[rev-vdW-DF2] atomic Cl adsorbed on the Al-terminated (110) surface of D0₂₃ ZrAl3, 1.47 nm² of surface per periodic cell: work function at a coverage of 5.4 per nm² = 4.74 eV, adsorbate Bader charge, averaged over the adlayer, at 5.4 adsorbates/nm² = -0.86 e, work function at a coverage of 6.8 per nm² = 5.14 eV, adsorbate Bader charge, averaged over the adlayer, at 6.8 adsorbates/nm² = -0.84 e, work function at a coverage of 8.2 per nm² = 5.13 eV, adsorbate Bader charge, averaged over the adlayer, at 8.2 adsorbates/nm² = -0.83 e
[HSE06] alpha-quartz silica, silicon–oxygen divacancy, most stable configuration of each charge state (remark: depends on the cell's size; not checked against measurements): algebraically smallest eigenvalue of P_ij, the elastic dipole tensor, in the -2 charge state with E_F at the valence-band edge (positive if the crystal expands) = -40.4 eV, intermediate principal value of the elastic dipole tensor (positive = expansive) for charge state -2, Fermi level at the VBM = -22.4 eV, highest principal component of the elastic dipole tensor, P_max (charge state -2, Fermi level at the valence band maximum, positive for expansion of the host) = 3.5 eV